When CoNiB2 (100) [#31] (7.4 Å film) is calculated with PBEsol, the electronic DOS in a window of about ±0.2 eV centered on the Fermi energy is 0.615 states/eV per atom.